crystal	space group	functional	bulk modulus [GPa]
MnOsCoNi5	Pmm2, no. 25	MACE-MPA-0 (machine-learned potential)	206